First-principles data

1. HfN adsorbed on Hf/N-terminated HfN(100): rev-vdW-DF2 (remark: the program warned about an electronic state) closest Hf(ads)–N(surf) contact 2.12 Å, shortest bond from adsorbate Hf to surface Hf 2.98 Å, closest N(ads)–Hf(surf) contact 2.00 Å, Hf–N bond length in the adsorbate 1.87 Å